Task: estimate the RPBE on r²SCAN+rVV10 geometries result for one W atom on free-standing pristine monolayer 1H-WSe2, at 6% biaxial tension (remark: the same calculation in r2SCAN+rVV10 missed its lab check).
Answer: −ΔE_ads at the most stable site, relative to the free atom 4.98 eV and ETS − E_free atom for penetration through the sheet -2.26 eV

Task: estimate the r²SCAN+rVV10 result for Pt adatom on a free-standing 1H-MoSe2 monolayer with a V_Se2 column vacancy (top and bottom Se of the same column missing) (remark: this method missed its lab check).
Answer: −ΔE_ads at the most stable site, relative to the free atom 5.50 eV, most favorable site energy measured from bulk platinum 0.61 eV and energy change from an adatom on the pristine sheet to the most stable site -2.52 eV

Q: What does RPBE on r²SCAN+rVV10 geometries give for one Na atom on a free-standing 1H-MoS2 monolayer with an S tetravacancy, two adjacent sites vacant in both the top and bottom faces (remark: the same calculation in r2SCAN+rVV10 missed its lab check; a lower state that displaces an atom of the sheet isn't counted)?
A: The −ΔE_ads at the most stable site, relative to the free atom is 2.20 eV and the energy change from an adatom on the pristine sheet to the most stable site is -1.33 eV.

Q: What does HSE06+rVV10 on r²SCAN+rVV10 geometries give for a single Rh adatom on free-standing monolayer h-BN with one B monovacancy under 4% biaxial tensile strain (remark: the same calculation in r2SCAN+rVV10 missed its lab check)?
A: The −ΔE_ads at the most stable site, relative to the free atom is 8.44 eV, the ETS − E_free atom for penetration through the sheet is -6.87 eV, the energy change from an adatom on the pristine sheet to the most stable site is -7.21 eV and the transition-state energy for passing through the sheet, relative to an adatom on the pristine sheet is -5.63 eV.